DFT results

HCHO* → HCO* + H* on Rh(111) | rev-vdW-DF2 (remark: not checked against measurements) | ΔE of reaction with adsorbates at infinite separation -0.52 eV
elementary step Ru(PF<sub>3</sub>)<sub>4</sub>* + * → Ru(PF<sub>3</sub>)<sub>3</sub>* + PF<sub>3</sub>* on Ru(0001) | RPBE//rev-vdW-DF2 (remark: this method puts whole depositions too far uphill) | ΔE of reaction with adsorbates at infinite separation -1.86 eV
clean (110) surface of molybdenum, reaction MoO2Cl2 → MoO2Cl* + Cl* at a full inhibitor layer of 3-hexyne (bound by hexyne → C6H9* + ½ H2; 3.3 per nm²), slab cell with a surface area of 1.54 nm² | r2SCAN+rVV10 (remark: not checked against measurements) | reaction energy from the separated reactants to the adsorbed products -2.74 eV
Si(100)-(2×1), with one F on each dimer atom, etch step (*Ge)2SiF2 + F(g) → (*Ge)SiF3 + *Ge• (F• breaking the Si-Ge back bond, from the Si side; once the site has reacted with 1 F2; Ge in place of two of the site's Si neighbours), 1.18 nm² cell | HSE06-D3(BJ)//r2SCAN+rVV10 with a ωB97M-V cluster correction (remark: not checked against measurements; the path was followed in a higher electronic state) | reaction energy from the separated reactants to the product -4.14 eV
methylated a-SiO<sub>2</sub> representing SiOCH, with surface densities of 2.8 nm⁻² for Si-CH<sub>3</sub> and 1.4 nm⁻² for OH, reaction [C2H3O2]* + Hf(NMe2)4 → NMe2* + [C2H3O2]Hf(NMe2)3 (Hf(NMe2)4 = tetrakis(dimethylamido)hafnium) at a full inhibitor layer of acetic acid (bound by AcOH + OH* → C2H3O2* + H2O; 0.7 per nm²), slab cell with a surface area of 1.45 nm² | HSE06-D3(BJ)//r2SCAN+rVV10 (remark: not checked against measurements; one patch of a glass that a learned potential made; the by-product is still bonded; the slab may have a lower form) | relative energy of the intermediate still holding the byproduct (separated reactants = 0) -0.60 eV
bare W(110), reaction [C5H4N]* + Hf(MeCp)2Me(OMe) → Me* + [C5H4N]Hf(MeCp)2(OMe)* (Hf(MeCp)2Me(OMe) = methoxo(methyl)bis(methylcyclopentadienyl)hafnium) at a full inhibitor layer of pyridine (bound by pyridine → C5H4N* + ½ H2; 4.7 per nm²), less one molecule per cell,, 1.48 nm² cell | r2SCAN+rVV10 (remark: not checked against measurements) | reaction energy from the separated reactants to the adsorbed products -0.61 eV